Calculated properties

r²SCAN predicts that the (111) face of orthorhombic FeNi (space group Pmma) has a surface energy of 2.27 J/m2. r2SCAN+U predicts that SrLaFe2HO5 (space group P4/mmm) has a density of 5.92 g/cm³ and an energy above competing phases of 101 meV/atom. r2SCAN+U predicts that cubic FeO (space group Pm3̄m) has a density of 5.41 g/cm³, an energy above competing phases of 355 meV/atom and a states at Fermi level of 0.10 per eV per atom. In experiments on FeO (wüstite, Fm-3m), the density is 5.7 g/cm³. r²SCAN gives orthorhombic Ba₃MgMn₆Cu₂As₆Te₂ (space group Imm2) a net magnetic moment of 0.00 μB/atom. r²SCAN gives α-MgH₂ (space group P4₂/mnm) a density of 1.45 g/cm³, an energy above competing phases of -265 meV/atom and a cohesive energy of 2.39 eV/atom. In experiments on it, the density is 1.4 g/cm³ and the cohesive energy is 2.27 eV per atom. r2SCAN+U+rVV10 predicts that triclinic CoSbF₆ (space group P1̄) has a density of 4.66 g/cm³ and an energy above competing phases of 34 meV/atom. r²SCAN predicts that trigonal ScFeAsTe (space group P3m1) has a net magnetic moment of 0.00 μB/atom. r²SCAN gives tetragonal NaLiHgO₂ (space group P4/nmm) a volume of 17.2 Å³/atom. r²SCAN gives tetragonal SrAg₂S₂ (space group I4₁/amd) a net magnetic moment of 0.00 μB/atom. r²SCAN gives hexagonal V₂GeN (space group P6₃/mmc) a volume of 11.9 Å³/atom. r2SCAN+rVV10 gives α-SnS (space group Pnma) an exfoliation energy of 31.4 meV/Å², a depth of a free layer's highest filled level below the vacuum's of 4.95 eV, a net moment of a free layer of 0 μB per nm², a calculated excess of a free layer's least direct gap over its band gap of 0.07 eV and a calculated excess of a free layer's band gap over the crystal's of 0.89 eV. r2SCAN+rVV10 predicts that RhVS3 (space group P3) has a calculated band gap of 0.00 eV. r²SCAN gives orthorhombic Lu₃Be₂Si₃ (space group Cmcm) a volume of 16.8 Å³/atom. r2SCAN+U predicts that trigonal CdGe₅Mo₂O₁₂ (space group P312) has a net magnetic moment of 0.00 μB/atom. r²SCAN predicts that cubic La₅Ru₃In₂ (space group I2₁3) has an energy given off on taking up H2 of 1.64 eV per molecule and a mass that the first step takes up as H2 of 0.49 %. r²SCAN gives tetragonal HgZnTe₂ (space group P4̄m2) a bulk modulus of 45 GPa. r²SCAN predicts that the (103) face of tetragonal NbV₇O₈ (space group I4̄2m) has a surface energy of 1.50 J/m2. r²SCAN gives MnCr2O4 (space group Fd-3m) a net magnetic moment of 0.29 μB/atom. In the lab, MnCr2O4 (Fd-3m) shows a saturation moment per atom of 0.171 μB (spinel). r2SCAN+U predicts that tetragonal BeMnO₂ (space group I4̄2d) has a net magnetic moment of 0.00 μB/atom. r²SCAN predicts that the (112̄2) face of hexagonal PrGaAl (space group P6̄m2) has a work function of 3.75 eV. r2SCAN+rVV10 predicts that cubic RuTe₂ has a formation energy of -0.41 eV/atom. When it is measured, the formation enthalpy is -179 kJ/mol (pyrite type, 298 K). r²SCAN predicts that hexagonal InCrS₂ (space group P6₃/mmc) (remark: the magnetic order is undecided) has a largest atomic moment of 2.82 μB, a magnetisation of 0.44 T, a size of the spin polarisation at Fermi level of 80 % and a lead of parallel spins over the best other order of 6 meV per magnetic atom. r²SCAN predicts that rhombohedral CsSbO₃ (space group R3̄) has a density of 5.02 g/cm³, an energy above competing phases of -9 meV/atom and a cohesive energy of 4.06 eV/atom. GGA-PBEsol gives Chevrel-phase CoMo₃S₄ (space group P1̄) a volume of 15.9 Å³/atom. r²SCAN predicts that Li2AlV3S8 (space group C2/m) has a density of 3.05 g/cm³, a cohesive energy of 4.37 eV/atom and a states at Fermi level of 0.223 per eV per atom. r2SCAN+rVV10 gives monoclinic Ru₃Se₅F₂ (space group P2₁) a formation energy of -0.86 eV/atom. r2SCAN+rVV10 gives SiN2O7 (space group P1) (remark: the magnetic order is undecided) a net magnetic moment of 0.00 μB/atom. r²SCAN predicts that orthorhombic Fe₄CoPd₆Pt₇ (space group Amm2) has a largest atomic moment of 3.57 μB and a size of the spin polarisation at Fermi level of 40 %. r²SCAN gives tetragonal Cu₂ZnGeS₄ (space group P4̄2m) a bulk modulus of 83 GPa. r²SCAN predicts that the (010) face of monoclinic Ti₂V₃N₅ (space group C2/m) has a surface energy of 1.43 J/m2. r2SCAN+rVV10 gives tetragonal GaSiSb (space group P4̄2m) a volume of 25.4 Å³/atom. r2SCAN+U gives monoclinic CuMn(CO₃)₂ (space group P2₁/c) a density of 4.01 g/cm³ and an energy above competing phases of 2 meV/atom.